Calculated properties

| formula | space group | system | measured | method | remark | result |
|---|---|---|---|---|---|---|
| Mg4Sn3SiP8 | P3m1 | - | - | PET-OMat-S (machine-learned potential) | - | ΔH_f -0.26 eV/atom |
| Sr4Ti3O10 | I4/mmm | - | - | rigid-ion Morse (force field) | - | V/N 12.8 Å³ per atom |
| Li-Rh-In compound Li2RhIn | #216 | under 5 GPa | - | GGA-PBE | - | near-Fermi-level density of states (DOS, window half-width ≈ 0.2 eV) 0.353 states/eV per atom; mean magnitude of the group velocity on the Fermi surface 7.568 10⁵ m/s |
| TiSi2GeO8 | P-1 | at 4 GPa | - | GW (G0W0@PBEsol) | - | computed direct gap E_g,dir 3.974 eV |
| palladium cadmium arsenide Pd3Cd3As2 | #6 | - | - | GGA-PBEsol | - | density 9.175 g/cm^3; average nearest-neighbor distance 2.593 angstrom; unit-cell parameter a 5.734 angstrom; unit-cell parameter b 3.804 angstrom; cell parameter along the c axis 7.111 angstrom; lattice parameter β (conventional cell) 109.8 degrees |
| NbSi4C5 | #160 | - | - | GFN1-xTB (tight binding) | - | V/N 11.8 Å³ per atom |
| Pd-Au-Ag-Bi compound PdAuAgBi | #166 | - | - | GGA-PBE | - | unit-cell parameter a 4.806 angstrom; cell parameter along the c axis 23.76 angstrom; density 13.01 g/cm^3; average nearest-neighbor distance 2.934 angstrom; shortest Bi–X distance (X in the first shell) 2.938 angstrom; longest Bi bond length in the first coordination shell 2.967 angstrom |
| rocksalt aluminum nitride | - | - | AlN (P63mc): shear modulus = 126 GPa (ceramic, hot-pressed), Poisson's ratio = 0.24 (ceramic), longitudinal speed of sound = 10.4 km/s; AlN (hexagonal, P63mc): Young's modulus = 350 GPa (ceramic) | GGA-PBEsol | - | Voigt–Reuss–Hill shear modulus 228.4 GPa; isotropic Young's modulus in the Voigt–Reuss–Hill (VRH) scheme 531.6 GPa; E − E_WZ 103.6 meV atom⁻¹; VRH Poisson's ratio 0.164; longitudinal sound velocity v_l (polycrystalline) 11.75 km/s |
| scandium bismuth iron oxide Sc2BiFeO6 | #8 | - | - | DFT-LDA | - | net spin moment 0.50 μ_B/atom |
| SnGeSb4Te8 | #8 | under biaxial strain of -1.5% in the (100) plane | - | PBE+D3(BJ) | - | unit-cell parameter a 27.87 angstrom; unit-cell parameter b 4.220 angstrom; cell parameter along the c axis 7.316 angstrom; density 6.584 g/cm^3; average nearest-neighbor distance 2.967 angstrom; shortest Sn–X distance (X in the first shell) 2.961 angstrom |
| CsCl-type CaPd | #221 | - | a = 3.518 Å (cP2) | GGA-PBEsol | - | density 5.808 g/cm^3; average nearest-neighbor distance 3.008 angstrom; unit-cell parameter a 3.473 angstrom; ⟨d⟩ from the Pd site to its 8 NNs 3.008 angstrom |
| Cs2Sn2Br3I3 | Pmmm | -1.5% biaxial strain in the (001) plane | - | GGA-PBE | - | V/N 44.6 Å³ per atom |
| Ga4Al2N5P | #156 | under biaxial strain of +1.2% in the (0001) plane | - | GGA-PBE | - | unit-cell parameter a 3.322 angstrom; cell parameter along the c axis 16.16 angstrom; density 4.665 g/cm^3; average nearest-neighbor distance 1.982 angstrom; shortest P–X distance (X in the first shell) 2.229 angstrom; longest P bond length in the first coordination shell 2.392 angstrom |
| cadmium zinc oxide CdZnO2 | #156 | - | - | GGA-PBE | - | V/N 14.5 Å³ per atom |
| HfZrNbN3 | P-3m1 | P-3m1 order with 0% unlike pairs | - | optB86b-vdW | doubtful: it includes the strain energy of another functional's geometry | ΔH_f -1.69 eV/atom |
| cadmium manganese selenide CdMnSe2 | #141 | - | - | GGA-PBE | - | V/N 21.7 Å³ per atom |